Calculated properties

| crystal | case | theory | remark | Born effective charge Z* of Eu (average) [e] | Born effective charge Z* of Hf (average) [e] | Born effective charge Z* of O (average) [e] |
|---|---|---|---|---|---|---|
| vacancy-compensated Eu-doped Pca2₁ HfO2, Eu on 18.8% of cation sites and vacancies on 4.69% of O sites | stress-free, one quasi-random Hf26Eu6O61 cell | r²SCAN+rVV10 | the polar phase is strongly distorted; a more distorted form of the stress-free polar phase is lower | 4.04 | 5.12 | -2.58 |